* Sc4S in R-3m: HSE12s mean density of states in a window of roughly ±0.2 eV centred on E_F 1.069 states/eV per atom